At the r²SCAN level, BaSrAg$_3$ [Cmcm] shows a n(Ba 5p) per atom summed over filled states of 6.0, an occupied Ba 5p band centre relative to E$_F$ of -14.20 eV, a n(Ag 4d) per atom summed over filled states of 9.9 and an occupied Ag 4d band centre relative to E$_F$ of -4.93 eV.
At the r²SCAN level, Sc$_3$AuC [Imma] shows a Drude plasma energy ħΩ_p of 2.27 eV, a v$_F$,rms of 2.23 ×10⁵ m/s, a product of resistivity and mean free path of 25.6 ×10⁻¹⁶ Ω m², a minimum plasma frequency of 1.91 eV, a highest plasma frequency ω$_p$ in any direction of 2.61 eV and a ρ × λ (best axis) of 20.6 ×10⁻¹⁶ Ω m².
At the r²SCAN level, V$_3$Sn [Pm$\bar{3}$n] shows a magnetization M of 0.00 μB per atom.
According to r²SCAN, HfZr$_2$Pt$_4$Sb$_4$ [I$\bar{4}$2m] has an energy separation ΔE to the next valence band of 0.01 eV.
At the r²SCAN level, Sr$_2$Ir$_3$ZnSb$_4$ [P$\bar{4}$m2] shows a mass density of 9.55 g/cm³.
At the r²SCAN level, La$_2$Pd$_3$ZnAl$_4$ [P$\bar{4}$m2] shows an ε$_1$ at 633 nm of -7.3 and an imaginary part of the dielectric constant at a wavelength of 633 nm of 13.
According to r²SCAN, CaSi$_3$ [I4/mmm] has a Si–Si nearest-neighbor distance of 2.37 Å and a nearest-neighbour Ca–Si distance of 3.09 Å.
At the r²SCAN level, Sc$_2$Pd$_2$Si [C2/c] shows a Bader partial charge averaged over Sc sites of 1.60 e, a Bader partial charge averaged over Pd sites of -1.19 e and a Bader partial charge averaged over Si sites of -0.82 e.